monoclinic ordered Ge₀.₆₂₅Si₀.₃₇₅ (Pm) was studied in Tersoff (force field), where its lowest optical phonon frequency at Γ (imaginary shown as negative) equals 116.2 cm⁻¹.
monoclinic Rb₂LaBiTeS₃ (Pm) was studied in DFT-r2SCAN, where its ω_max(Γ) of the simulation cell equals 243.7 cm⁻¹ and its enthalpy of mixing ΔH_mix from the P2/m end members Rb₂LaBiTe₄ and Rb₂LaBiS₄ equals 12.94 meV atom⁻¹.